Relaxed structures from a DFT study of a vacancy of B next to interstitial H in BN (F-43m)

They can include metastable forms, forms that only their symmetry keeps from distorting, and reference structures, such as a clean host or a free molecule. Many lattices were held, and may come from another functional. Learned potentials proposed many of the starting structures, and made any amorphous part.

A supercell with the defect (107 B, 1 H and 108 N atoms, net moment 2 μB), relaxed in HSE06:
216
Lattice="0 10.8294 0 -10.8294 0 0 0 0 10.8294" pbc="T T T"
B -3.608 -0.001 0
B -5.414 1.805 -0.001
B -1.797 1.802 0.003
B -3.612 3.612 0.001
B -9.024 5.415 -0.001
B -5.415 5.415 0
B -1.805 5.414 0
B -7.217 7.218 0.001
B -3.616 7.213 0.001
B -0.001 7.221 0
B -9.027 9.032 0.004
B -5.415 9.024 0
B -1.825 9.005 0.007
H -0.377 10.453 0.377
N -6.317 0.903 0.902
N -2.705 0.898 0.904
N -8.11 2.72 0.903
N -4.512 2.707 0.903
N -0.902 2.708 0.901
N -9.926 4.513 0.902
N -6.315 4.514 0.902
N -2.708 4.512 0.903
N -8.122 6.317 0.903
N -4.515 6.314 0.903
N -0.903 6.316 0.903
N -9.931 8.124 0.904
N -6.317 8.121 0.903
N -2.721 8.109 0.906
N -8.122 9.928 0.901
N -4.513 9.926 0.903
N -9.843 0.986 0.966
N -0.967 9.862 0.967
B -5.415 0 1.805
B -7.217 1.808 1.805
B -3.609 1.804 1.804
B -0.004 1.802 1.797
B -9.022 3.613 1.805
B -5.414 3.61 1.805
B -1.804 3.609 1.804
B -7.219 5.415 1.805
B -3.611 5.413 1.806
B 0 5.414 1.805
B -9.025 7.22 1.805
B -5.417 7.218 1.806
B -1.809 7.212 1.809
B -7.22 9.025 1.804
B -3.617 9.02 1.809
B -0.007 9.005 1.825
B -9.027 10.826 1.797
B -1.825 10.822 1.825
N -8.115 0.905 2.713
N -4.513 0.902 2.708
N -0.904 0.898 2.705
N -9.924 2.715 2.713
N -6.315 2.709 2.708
N -2.707 2.706 2.707
N -8.121 4.514 2.708
N -4.513 4.511 2.708
N -0.903 4.512 2.708
N -9.927 6.316 2.708
N -6.318 6.317 2.708
N -2.71 6.313 2.71
N -8.123 8.122 2.707
N -4.516 8.119 2.71
N -0.906 8.109 2.721
N -9.931 9.925 2.705
N -6.317 9.926 2.708
N -2.721 9.923 2.721
B -0.001 -0.001 3.608
B -9.023 1.806 3.611
B -5.414 1.805 3.61
B -1.805 1.804 3.609
B -7.219 3.61 3.61
B -3.61 3.609 3.61
B -0.001 3.612 3.611
B -9.024 5.415 3.61
B -5.415 5.414 3.61
B -1.806 5.412 3.611
B -7.22 7.219 3.61
B -3.612 7.217 3.612
B -0.002 7.213 3.616
B -9.025 9.025 3.609
B -5.417 9.023 3.611
B -1.809 9.02 3.617
B -7.217 10.828 3.611
B -3.616 10.828 3.616
N -9.927 0.902 4.511
N -6.316 0.903 4.513
N -2.708 0.902 4.513
N -8.121 2.709 4.513
N -4.512 2.707 4.512
N -0.903 2.707 4.512
N -9.926 4.513 4.513
N -6.317 4.512 4.512
N -2.708 4.511 4.512
N -8.122 6.317 4.512
N -4.513 6.316 4.513
N -0.903 6.314 4.515
N -9.927 8.121 4.513
N -6.318 8.121 4.512
N -2.71 8.119 4.516
N -8.122 9.927 4.512
N -4.515 9.926 4.515
N -0.903 9.926 4.513
B -9.024 0 5.414
B -5.415 -0.001 5.415
B -1.805 0 5.415
B -7.219 1.806 5.414
B -3.61 1.805 5.414
B 0.001 1.805 5.414
B -9.024 3.61 5.414
B -5.415 3.61 5.414
B -1.805 3.61 5.414
B -7.22 5.415 5.414
B -3.61 5.414 5.415
B -0.001 5.414 5.415
B -9.024 7.219 5.414
B -5.415 7.219 5.415
B -1.806 7.218 5.417
B -7.219 9.024 5.414
B -3.611 9.023 5.417
B 0 9.024 5.415
N -8.121 0.903 6.315
N -4.513 0.903 6.316
N -0.902 0.903 6.316
N -9.926 2.709 6.315
N -6.317 2.708 6.316
N -2.708 2.709 6.315
N -8.121 4.513 6.316
N -4.513 4.512 6.317
N -0.903 4.514 6.315
N -9.926 6.316 6.316
N -6.317 6.317 6.317
N -2.708 6.317 6.318
N -8.121 8.121 6.315
N -4.512 8.121 6.318
N -0.903 8.121 6.317
N -9.926 9.927 6.316
N -6.315 9.927 6.315
N -2.708 9.926 6.317
B -10.828 0.002 7.221
B -7.215 0.001 7.215
B -9.024 1.806 7.218
B -5.414 1.806 7.219
B -1.805 1.808 7.216
B -10.828 3.615 7.215
B -7.219 3.61 7.219
B -3.61 3.61 7.219
B -9.024 5.415 7.219
B -5.415 5.415 7.219
B -1.805 5.415 7.219
B -7.219 7.219 7.219
B -3.61 7.219 7.22
B -0.001 7.218 7.217
B -9.021 9.024 7.216
B -5.414 9.024 7.219
B -1.804 9.025 7.22
B -3.612 10.828 7.217
N -9.925 0.904 8.119
N -6.315 0.903 8.12
N -2.714 0.905 8.114
N -8.121 2.708 8.121
N -4.513 2.709 8.12
N -0.903 2.72 8.11
N -9.926 4.514 8.12
N -6.317 4.513 8.121
N -2.708 4.514 8.12
N -8.121 6.317 8.12
N -4.512 6.317 8.122
N -0.903 6.317 8.122
N -9.924 8.116 8.115
N -6.315 8.121 8.12
N -2.707 8.122 8.123
N -8.11 9.926 8.11
N -4.512 9.927 8.122
N -0.902 9.928 8.121
B -9.022 0.005 9.022
B -5.414 0 9.024
B -10.824 1.807 9.022
B -7.218 1.806 9.024
B -3.611 1.806 9.023
B -9.024 3.611 9.024
B -5.414 3.61 9.024
B -1.805 3.613 9.021
B -7.219 5.415 9.024
B -3.61 5.415 9.024
B 0.001 5.415 9.024
B -9.023 7.218 9.023
B -5.414 7.219 9.024
B -1.805 7.22 9.025
B -7.216 9.024 9.021
B -3.609 9.025 9.025
B -0.004 9.032 9.027
B -1.797 10.826 9.027
N -0.967 0.987 9.843
N -9.843 9.862 9.843
N -8.119 0.904 9.925
N -4.511 0.902 9.927
N -9.925 2.71 9.925
N -6.315 2.709 9.926
N -2.714 2.715 9.924
N -8.121 4.514 9.926
N -4.513 4.513 9.926
N -0.902 4.513 9.926
N -9.927 6.318 9.927
N -6.316 6.316 9.926
N -2.708 6.316 9.927
N -8.115 8.116 9.924
N -4.513 8.121 9.927
N -0.904 8.124 9.931
N -6.317 9.927 9.926
N -2.705 9.925 9.931
B -7.221 0.002 10.827
B -9.022 1.807 10.824
B -10.828 3.608 10.827
B -7.215 3.615 10.828

A supercell with the defect (107 B, 1 H and 108 N atoms), relaxed in HSE06:
216
Lattice="0 10.8294 0 -10.8294 0 0 0 0 10.8294" pbc="T T T"
B -7.218 0 -0.001
B -3.61 0.001 0
B -5.414 1.806 -0.001
B -3.614 3.613 -0.001
B -0.002 3.607 0.002
B -9.025 5.415 -0.001
B -1.805 5.415 0
B -3.613 7.217 -0.001
B -5.414 9.024 0
B -1.805 9.036 0.001
N -6.317 0.903 0.903
N -2.715 0.904 0.904
N -8.11 2.719 0.907
N -4.515 2.709 0.903
N -0.903 2.707 0.903
N -9.927 4.513 0.903
N -6.316 4.515 0.903
N -2.708 4.513 0.903
N -8.122 6.317 0.902
N -4.514 6.315 0.903
N -0.903 6.318 0.902
N -9.927 8.125 0.897
N -6.317 8.121 0.902
N -2.719 8.113 0.904
N -8.121 9.926 0.9
N -4.515 9.926 0.903
N -9.81 1.022 1.022
N -0.986 9.874 0.966
B -5.414 0 1.806
B -1.808 -0.001 1.796
B -7.211 1.808 1.808
B -3.611 1.804 1.804
B -0.015 1.816 1.815
B -9.023 3.618 1.808
B -5.413 3.612 1.805
B -1.807 3.61 1.804
B -7.219 5.417 1.805
B -3.61 5.415 1.805
B -0.002 5.417 1.805
B -9.027 7.221 1.803
B -5.415 7.219 1.805
B -1.808 7.22 1.804
B -7.218 9.022 1.805
B -3.613 9.023 1.807
B -0.003 9.039 1.79
B -9.014 10.816 1.816
N -8.11 0.908 2.719
N -4.515 0.903 2.709
N -0.903 0.904 2.706
N -9.923 2.72 2.72
N -6.315 2.71 2.71
N -2.709 2.708 2.708
N -8.121 4.515 2.709
N -4.513 4.513 2.708
N -0.904 4.514 2.708
N -9.928 6.318 2.707
N -6.318 6.317 2.708
N -2.709 6.316 2.708
N -8.123 8.122 2.706
N -4.515 8.12 2.709
N -0.906 8.118 2.711
N -9.927 9.93 2.704
N -6.317 9.926 2.708
N -2.721 9.926 2.718
B -3.614 0 3.613
B -0.002 0.002 3.607
B -9.023 1.809 3.618
B -5.413 1.806 3.611
B -1.807 1.805 3.61
B -7.219 3.612 3.611
B -3.61 3.61 3.61
B -0.004 3.616 3.616
B -9.025 5.417 3.61
B -5.415 5.415 3.61
B -1.807 5.416 3.61
B -7.22 7.219 3.609
B -3.61 7.219 3.61
B -0.001 7.22 3.609
B -9.026 9.024 3.609
B -5.414 9.023 3.611
B -1.809 9.025 3.609
B -7.213 10.826 3.616
N -9.927 0.903 4.512
N -6.316 0.903 4.514
N -2.708 0.903 4.513
N -8.121 2.709 4.515
N -4.513 2.708 4.513
N -0.904 2.708 4.513
N -9.927 4.514 4.514
N -6.317 4.513 4.513
N -2.708 4.513 4.512
N -8.122 6.317 4.511
N -4.513 6.317 4.512
N -0.904 6.317 4.513
N -9.927 8.122 4.511
N -6.317 8.121 4.512
N -2.709 8.121 4.513
N -8.122 9.926 4.512
N -4.515 9.926 4.515
N -0.903 9.928 4.511
B -9.025 0 5.415
B -5.414 -0.001 5.415
B -1.805 0 5.415
B -7.219 1.805 5.417
B -3.61 1.805 5.415
B -0.002 1.805 5.417
B -9.025 3.611 5.417
B -5.415 3.61 5.415
B -1.807 3.61 5.415
B -7.22 5.415 5.414
B -3.61 5.415 5.415
B -0.001 5.415 5.415
B -9.024 7.219 5.413
B -5.414 7.219 5.414
B -1.806 7.22 5.415
B -7.218 9.023 5.413
B -3.61 9.024 5.415
B -0.001 9.025 5.413
N -8.122 0.902 6.317
N -4.514 0.903 6.315
N -0.903 0.902 6.318
N -9.928 2.707 6.318
N -6.318 2.708 6.317
N -2.709 2.709 6.316
N -8.122 4.512 6.317
N -4.513 4.513 6.317
N -0.904 4.513 6.317
N -9.927 6.314 6.314
N -6.317 6.316 6.316
N -2.708 6.317 6.317
N -8.12 8.12 6.314
N -4.512 8.121 6.317
N -0.903 8.121 6.316
N -9.926 9.926 6.316
N -6.315 9.926 6.314
N -2.708 9.927 6.317
B -3.612 0 7.217
B -9.027 1.803 7.221
B -5.415 1.806 7.218
B -1.808 1.805 7.221
B -7.22 3.61 7.219
B -3.61 3.61 7.219
B -0.001 3.609 7.22
B -9.025 5.413 7.218
B -5.414 5.415 7.219
B -1.806 5.415 7.22
B -7.218 7.218 7.217
B -3.609 7.22 7.22
B 0 7.214 7.214
B -9.021 9.021 7.212
B -5.413 9.023 7.218
B -1.804 9.026 7.221
B -7.214 10.828 7.214
B -0.001 10.828 7.222
N -9.927 0.897 8.125
N -6.317 0.903 8.12
N -2.719 0.904 8.113
N -8.123 2.707 8.122
N -4.515 2.709 8.12
N -0.906 2.711 8.118
N -9.927 4.511 8.122
N -6.317 4.512 8.121
N -2.709 4.514 8.121
N -8.12 6.314 8.119
N -4.512 6.317 8.121
N -0.903 6.316 8.121
N -9.923 8.109 8.109
N -6.315 8.12 8.119
N -2.707 8.122 8.122
N -8.11 9.924 8.11
N -4.514 9.926 8.121
N -0.899 9.925 8.124
B -5.414 0 9.023
B -1.803 0.004 9.037
B -7.218 1.806 9.022
B -3.612 1.807 9.023
B -0.006 1.789 9.041
B -9.026 3.609 9.024
B -5.414 3.611 9.023
B -1.809 3.609 9.025
B -7.218 5.413 9.022
B -3.61 5.415 9.024
B -0.001 5.413 9.024
B -9.021 7.213 9.02
B -5.413 7.218 9.023
B -1.805 7.221 9.025
B -10.824 9.005 9.005
B -7.213 9.021 9.02
B -3.61 9.026 9.025
B -9.007 10.823 9.005
N -8.121 0.9 9.925
N -4.515 0.903 9.926
N -0.982 0.962 9.878
N -9.927 2.705 9.93
N -6.317 2.709 9.926
N -2.721 2.719 9.926
N -8.122 4.512 9.926
N -4.515 4.515 9.926
N -0.903 4.511 9.928
N -9.926 6.316 9.926
N -6.315 6.314 9.926
N -2.708 6.317 9.926
N -8.11 8.111 9.924
N -4.514 8.121 9.926
N -0.899 8.124 9.925
N -9.862 9.867 9.867
N -6.317 9.926 9.926
N -2.713 9.927 9.927
H -10.498 10.44 10.434
B -9.014 1.817 10.816
B -1.807 1.795 10.826
B -7.213 3.617 10.826
B -5.414 5.415 10.828
B -7.214 7.214 10.828
B -0.001 7.222 10.827
B -9.007 9.006 10.823
